Computed values

Cs₂Na₂Mg₄AsP₃ (#107) was studied in HSE06 hybrid DFT (remark: doubtful: it includes the strain energy of another functional's geometry), where its ΔH_mix relative to CsNaMg₂P₂ (P4mm) and CsNaMg₂As₂ (P4mm) equals -4.525 meV atom⁻¹.